DFT results

1. amorphous ternary oxide containing indium and zinc in a mole ratio of 2 to 1, O atom (bonded to 4 In; 2.91 Å from the defect) at an O vacancy holding two H (charge 0; as two H on metals; the missing O was bonded to 4 In; nearest metals In at 1.7 Å, In at 2.4 Å, In at 2.4 Å, In at 2.8 Å and Zn at 3.7 Å): r²SCAN (remark: such values missed their lab check; a learned potential made the glass; includes a lasting rearrangement of the glass) ¹⁷O C_Q 2.85 MHz, η_Q 0.65
2. amorphous In-Ga-Zn oxide (In:Ga:Zn = 3:2:1), O atom (bonded to 3 In and 1 Ga; 3.08 Å from the defect) at interstitial H (charge -1; as a hydroxyl; nearest metals Ga at 2.3 Å, In at 2.3 Å, In at 2.6 Å, In at 2.9 Å and Ga at 2.9 Å): HSE06 on r2SCAN geometries (remark: such values missed their lab check; a learned potential made the glass; it may ionize in a larger cell; metals trap two of the electrons, and in HSE06 such forms are almost never as stable as charge +1) ¹⁷O C_Q 2.84 MHz